DFT results

With r²SCAN, we obtain for the (100) surface of Y2Pt3CuSi4 (P-4m2) (ending in YPt2Si2 over YPtCuSi2 and, on the other side, ending in YPtCuSi2 over YPt2Si2) a mean surface excess energy per unit area of 1.55 J m-2 and a tensile surface stress averaged over both faces and all in-plane directions of 2.4 N/m.

With r²SCAN, we obtain for a random alloy of ZnSixGe1−xN2 (x = 0.25) (Pna21, #33) a volume per atom of 11 A^3/atom.

Calculations on CdCN2 (R-3m) with r²SCAN yield a calculated energy gap of 2.8 eV.

With HSE, we obtain for the point defect O_F in In2GaF5 (C2/c, #15) (site 4e at 0 0.84 0.25) a transition level (1+/1−) above E_v of 1.06 eV and a transition level (1+/1−) below E_c of 1.85 eV.

With r²SCAN, we obtain for the NiFe(PO4)2 (01-12) surface (R3, #146) (O-terminated, with O and O beneath and, on the other side, terminated by 2 Ni, with 2 O beneath) a mean surface excess energy per unit area of 0.59 J m-2 and a tensile surface stress averaged over both faces and all in-plane directions of 0.4 N/m.

With HSE, we obtain for F_i-B_Ga in GaN (remark: B_Ga–F_i(+1) can rearrange into a lower defect; B_Ga–F_i can rearrange into a lower defect; the host may rearrange around B_Ga–F_i(+1); F_i can rearrange into a lower defect) a binding energy for (B_Ga–F_i)[1+] from B_Ga[0] + F_i[1+] (positive if bound) of 1.32 eV.

With r²SCAN, we obtain for the NbRhPt4 (001) surface (Cmmm, #65) (RhPt2-terminated, with NbPt2 beneath) a work function of 5.2 eV.

With r2SCAN with HSE06 band edges, we obtain for N on Se's site in Sr2Sb2O2Se3 (C2/m) (site 4i at 0.37 0 0.3, in the growth that favours it most) (remark: By its imaginary polar vibration the perfect crystal would distort at 0 K, and these numbers are for the undistorted form) a defect formation energy of the 0 charge state for E_F at the valence band edge of 2.86 eV and a defect formation energy of the -1 charge state for E_F at the valence band edge of 2.86 eV.

Calculations on the CaYAuTe3 (10-1) surface (P21/m, #11) (Ca-terminated, with Te beneath) with r2SCAN+rVV10 yield a surface energy per unit area of 0.5 J m-2.

Calculations on the L10 TiRh (100) surface (Rh-terminated, with Ti beneath) with r²SCAN yield a work function of 4.2 eV.

Calculations on the RbGd2CuSe4 (001) surface (Cmcm, #63) (RbCuSe-terminated, with Se beneath, from the bulk band edges) with r2SCAN+rVV10 yield an ionization potential of 4.1 eV.

Calculations on the point defect Mg_Ga in SrGaTaO5 (C2/c, #15) with r2SCAN with HSE06 band edges yield an emission linewidth at 300 K for electron capture by the 0 charge state of 0.76 eV.

Calculations on the Sc2ZrMoO8 (010) surface (Cmmm, #65) (terminated by 2 O, with Sc2ZrMoO4 beneath, from the bulk band edges) with HSE yield an electron affinity of 4.9 eV.

With r2SCAN with HSE06 band edges, we obtain for B on Si's site in beta-Si3N4 (P63/m) (in the growth that favours it most) a defect formation energy of the +1 charge state for E_F at the valence band edge of 3.52 eV, a defect formation energy of the 0 charge state for E_F at the valence band edge of 3.10 eV and a defect formation energy of the -1 charge state for E_F at the valence band edge of 4.13 eV.

Calculations on Ti5Al2C3 (R-3m) with r²SCAN yield a volume per atom of 13 A^3/atom.

With r2SCAN+rVV10 with HSE06 band edges, we obtain for the point defect Zn_Cd in ordered Cd0.5Zn0.5Te (P-4m2, #115) (in the growth that favours it most) a formation energy with the Fermi level at midgap of 0.01 eV.